Simulation summary

[hybrid DFT (HSE06)] Pca2_1 Hf0.5Zr0.5O2:Ge with 6.25% Ge on the cation sublattice and 3.12% uncompensated O vacancies on the O sublattice, stress-free, one quasi-random Hf15Zr15Ge2O62 cell, single domain, axis 1 the long one and 3 along the polarization as counted from fluorite (remark: not checked against measurements): piezoelectric coefficient d31 = -4.9 pm/V, piezoelectric coefficient d32 = -2.4 pm/V, piezoelectric coefficient d15 = -5.5 pm/V, piezoelectric coefficient d24 = 5.9 pm/V
[DFT (r2SCAN)] Hf0.5Zr0.5O2:Ce (Pca2₁, Ce on 25% of cation sites), stress-free, one quasi-random Hf12Zr12Ce8O64 cell, single domain, axis 1 the long one and 3 along the polarization as counted from fluorite (remark: not checked against measurements): piezoelectric coefficient d31 = -2.1 pm/V, piezoelectric coefficient d32 = -1.8 pm/V, piezoelectric coefficient d15 = -2.0 pm/V, piezoelectric coefficient d24 = 9.3 pm/V